Task: estimate the r2SCAN result for AuAlS2 in P-3m1.
Answer: CBM effective mass 0.33 m0

Q: What does PBEsol give for Ta3VO10 in Pm (+1.5% biaxial strain in the (001) plane) (remark: doubtful)?
A: The CBM effective mass is 3.36 m0.